Task: estimate the BLYP result for AlCe3 (space group P63/mmc).
Answer: enthalpy of formation -0.2 eV atom⁻¹
Experiment gives it a formation enthalpy of -22 kcal/mol (298 K).

Q: What does r2SCAN0 give for kotoite-type Mg3B2O6?
A: The enthalpy of formation is -2.9 eV atom⁻¹.

Task: estimate the PBEsol result for HgBaS2 (space group Pmc21).
Answer: enthalpy of formation -1.2 eV atom⁻¹

Q: What does LAK give for NdTe2 (space group P4/nmm)?
A: The enthalpy of formation is -1.3 eV atom⁻¹.